Mg$_5$Rh$_2$AgIn$_2$ [P4/mbm] / r2SCAN meta-GGA / width of the photon-energy range with hyperbolic dispersion 0.00 eV / mean imaginary part of the interband dielectric function from 800 to 2500 nm 49
GeBrF [P2$_1$/m] / r2SCAN meta-GGA / r²SCAN energy gap without spin-orbit interaction 2.78 eV